Simulation summary

Crystal	Case	Functional	Remark	Result
gaseous TiF(OH)3	name: fluorotrihydroxotitanium	CCSD(T)//ωB97X-D3(BJ)	not checked against measurements	vertical ionisation energy (VIE) 12.13 eV; adiabatic ionisation potential (AIP) 10.91 eV; adiabatic EA 0.62 eV
reaction MoHCp(CO)3* → MoCp(CO)3* + H* on Mo(110)	-	RPBE//rev-vdW-DF2	it probably has a faster way to split	forward activation barrier from the adsorbed reactant 0.01 eV; transition-state energy referenced to the vapor-phase reactant -2.88 eV